At the r²SCAN with semicore states level, an In atom (bonded to 6 O at 2.08 to 2.45 Å) in amorphous InGaZnO4 of low density (5.53 g/cm³) (defect-free, quenched sample 2) (remark: such values missed their lab check, which had only other elements; a learned potential made the glass) shows a C_Q(¹¹⁵In) of 261 MHz.